RbNa2LaI6 [R3, no. 146] by SevenNet-l3i5+D3(BJ) (machine-learned potential) → elastic stiffness c44 4.03 GPa, Voigt-Reuss-Hill Poisson ratio ν_VRH 0.384, longitudinal wave velocity of the polycrystalline aggregate 2.113 km/s, transverse elastic wave velocity in the polycrystal 0.916 km/s, θ_D from the mean sound velocity 88.34 K
Pd5Ge2Si3 [P4/mmm] by HSE12s → density of states N(E) averaged over approximately E_F ± 0.2 eV 0.359 states/eV per atom